DFT results

When MgZrPd2Sb2 [I-42d] (at 300 K) is calculated with DFT (r2SCAN), the phonon thermal conductivity (κph) is 8.0 W/(m·K), the κL (isotopically pure) is 8.1 W/(m·K), the lattice thermal conductivity at a crystallite size of 100 nm is 4.4 W/(m·K), the phononic thermal diffusivity is 4.3 mm²/s, the heat capacity at constant volume (Cv) is 1.86 MJ/(m³ K) and the heat-capacity-weighted mean anharmonic linewidth relative to frequency (%) is 0.69. When Ag3TaSe3S [R3m, no. 160] is calculated with DFT (r2SCAN) (remark: signs depend on the cell's orientation), the second-order NLO tensor element d33 is -4.25 pm/V, the second-order NLO tensor element d22 is 4.03 pm/V and the second-order NLO tensor element d31 is 0.35 pm/V. When Sr2MnGaO5 [Ima2] (at 600 K) is calculated with r2SCAN+U, the frequency ω at which the normalized cumulative κL reaches 50% is 61 cm⁻¹ and the frequency ω at which the normalized cumulative κL reaches 90% is 354 cm⁻¹. We ran DFT (r2SCAN) on perovskite BiRhO3 and found that its one-dimensional rms displacement of Bi atoms at 0 K is 0.032 Å, its one-dimensional rms displacement of Rh atoms at 0 K is 0.030 Å and its one-dimensional rms displacement of O atoms at 0 K is 0.059 Å. We ran DFT (r2SCAN) on ordered BeSe0.5S0.5 [I-42d, no. 122] and found that its Raman shift of the strongest line is 551 cm⁻¹, its integrated intensity of the strongest Raman line as a percentage of the total is 35, its Raman scattering efficiency of the most intense mode is 110 ×10⁻⁹ per cm per sr, its Raman efficiency summed over all modes is 310 ×10⁻⁹ per cm per sr and its mean ε∞ is 5.29. We ran DFT (r2SCAN) on NaSbP2S6 [P21] and found that its Raman shift of the strongest line is 304 cm⁻¹, its integrated intensity of the strongest Raman line as a percentage of the total is 7, its Raman scattering efficiency of the most intense mode is 810 ×10⁻⁹ per cm per sr, its Raman efficiency summed over all modes is 11000 ×10⁻⁹ per cm per sr and its mean ε∞ is 5.45. We ran r2SCAN+rVV10 on SrHfTe3 [C2/m, no. 12] (absolute temperature 600 K) and found that its median mean free path of heat-carrying phonons is 12 nm, its median velocity of the phonons responsible for heat conduction is 1.5 km s⁻¹ and its median lifetime of heat-carrying phonons is 7.6 ps. When holes in MgAlO(PO4) [P21/c] is calculated with HSE06+SOC (remark: The holes are so heavy that they may hop rather than move in bands, which the calculation assumes), the S at carrier concentration 1e+18 cm⁻³ and T = 600 K is 802 μV K⁻¹, the S at carrier concentration 1e+19 cm⁻³ and T = 600 K is 604 μV K⁻¹, the S at carrier concentration 1e+20 cm⁻³ and T = 600 K is 406 μV K⁻¹ and the S at carrier concentration 1e+21 cm⁻³ and T = 600 K is 212 μV K⁻¹. When Bi2Ga2Al2O9 [Pbam] is calculated with hybrid DFT (HSE06), the ion-clamped dielectric constant is 3.98, the index of refraction is 1.99, the birefringence magnitude is 0.075, the below-gap reflectance is 0.110 and the electronic part of the polarisability (αel) is 22.1 Å³ per formula unit. When free holes in La3Au3Bi4 [I-43d, no. 220] is calculated with HSE06+SOC, the S at carrier concentration 1e+18 cm⁻³ and T = 900 K is -217 μV K⁻¹, the S at carrier concentration 1e+19 cm⁻³ and T = 900 K is -111 μV K⁻¹, the S at carrier concentration 1e+20 cm⁻³ and T = 900 K is 277 μV K⁻¹ and the S at carrier concentration 1e+21 cm⁻³ and T = 900 K is 129 μV K⁻¹. When BaSc2F8 [C2/m] is calculated with DFT (r2SCAN), the constant-volume specific heat capacity at 298 K is 0.614 J/g·K. When free holes in tricalcium dinitride [C2/m, no. 12] is calculated with r2SCAN+SOC, the S at carrier concentration 1e+18 cm⁻³ and T = 600 K is 691 μV K⁻¹, the S at carrier concentration 1e+19 cm⁻³ and T = 600 K is 493 μV K⁻¹, the S at carrier concentration 1e+20 cm⁻³ and T = 600 K is 297 μV K⁻¹ and the S at carrier concentration 1e+21 cm⁻³ and T = 600 K is 123 μV K⁻¹.